Simulation summary

We ran DFT (r2SCAN) on C₂ILaO₆ [C2/c, monoclinic] and found that its m_h* along a is 5.9 m₀, its m_h* (∥ b) is 6.8 m₀ and its hole effective mass m_h* normal to the (001) plane is 16 m₀.
We ran DFT (r2SCAN) on CaGaInO₄ [Cmcm, orthorhombic] and found that its m_h* along a is 0.97 m₀, its hole effective mass along c is 8.8 m₀ and its m_h* (∥ b) is 21 m₀.
When sodium hexahydroxogermanate [R3̄, rhombohedral] is calculated with r2SCAN+rVV10, the in-plane (ab) hole effective mass is 7.0 m₀ and the hole effective mass along c is 9.6 m₀.
We ran r2SCAN+rVV10 on BrF₄·2HF [Pc, monoclinic] and found that its m_h* along a is 6.8 m₀.
We ran r2SCAN+U on manganese dihydrogen diphosphate [C2/c, monoclinic] and found that its effective hole mass 16° away from the [101̄] direction is 2.3 m₀.
When C₆H₁₄CuN₂O₅ [C2/c, monoclinic] is calculated with r2SCAN+rVV10, the effective hole mass along a direction 2° from the a axis is 16 m₀ and the m_h* (∥ b) is 24 m₀.
When C₈H₁₃N₂O₅P [Pc, monoclinic] is calculated with r2SCAN+rVV10, the effective hole mass along a direction 8° from the a axis is 2.7 m₀, the hole mass 8° off the ab-plane normal is 12 m₀ and the m_h* (∥ b) is 22 m₀.
When Na3Ca2TaO6 [C2/m] is calculated with DFT (r2SCAN), the hole effective mass at 8° from the normal to the bc plane is 3.2 m₀, the m_h* (∥ b) is 3.5 m₀ and the m_h at 8° to [001] is 11 m₀.